Computed values

Formula  Symmetry  System  Method  d<sub>min</sub>(V–N), q = +2 [Å]  Δr(V) from the lattice site, q = +2 [Å]  d<sub>min</sub>(V–N), q = +1 [Å]  Δr(V) from the lattice site, q = +1 [Å]  d<sub>min</sub>(V–N), q = 0 [Å]  Δr(V) from the lattice site, q = 0 [Å]
yttrium aluminum nitride YAl<sub>3</sub>N<sub>4</sub>  Cm  vanadium substitutional on Al, ordered alloy, Wyckoff position 2a, coordinated by 4 N at an average distance of 1.95 Å  r2SCAN  1.76  0.08  1.83  0.06  1.93  0.11